| Formula | Symmetry | Case | Functional | Remark | Surface energy per unit area [J m⁻²] |
|---|---|---|---|---|---|
| CaPd2Sn | Pmmn, No. 59 | (100)-oriented surface, 11.4 Å film | HSE06 hybrid DFT | doubtful: it includes the strain energy of another functional's geometry | 1.00 |